{"formula": "gaseous V(OMe)3", "case": "name: trimethoxovanadium", "xc": "PBE0-D3(BJ)//ωB97X-D3(BJ)", "remark": "not checked against measurements", "VIE [eV]": 7.39, "ionization energy (adiabatic) [eV]": 6.58, "EA (adiabatic) [eV]": 0.76, "anion vertical electron detachment energy (VEDE) [eV]": 1.57}
{"formula": "a free-standing (010) film of 6 cation layers cut from antipolar orthorhombic (Pbca) ZrO2", "case": "indexed on a 10.1 × 5.3 × 5.1 Å cell, with 2 × (O replaced by 2 F) on each face per 51 Å² cell", "xc": "r2SCAN+rVV10", "remark": "not checked against measurements", "mean bond distance from surface F to its 2 nearest-neighbor cations [angstrom]": 2.15, "⟨q_Bader⟩ of surface F_2c [e]": -0.75, "mean bond distance from surface O to its 2 nearest-neighbor cations [angstrom]": 1.96, "⟨q_Bader⟩ of surface O_2c [e]": -1.22, "mean bond distance from surface O to its 3 nearest-neighbor cations [angstrom]": 2.12, "⟨q_Bader⟩ of surface O_3c [e]": -1.34}
{"formula": "H⁻ production by DEA to gas-phase SiH2(OH) with SiH(OH) as the neutral fragment", "xc": "ωB97M-V//ωB97X-D3(BJ)", "remark": "not checked against measurements", "thermodynamic energy threshold E_thr at 0 K [eV]": 1.46}
{"formula": "clean (111) facet of Pt", "case": "tetrakis(dimethylamido)hafnium adsorbed on a full inhibitor layer of aniline (bound by aniline → aniline*; 1.8 per nm²), less one molecule per cell,, 1.67 nm² cell, gas at 10 Pa", "xc": "transition-state theory on r2SCAN+rVV10", "remark": "not checked against measurements; with estimated vibrations", "log10 of the equilibrium fractional coverage by the intact molecule at 250 °C, ignoring reactions": 0.0}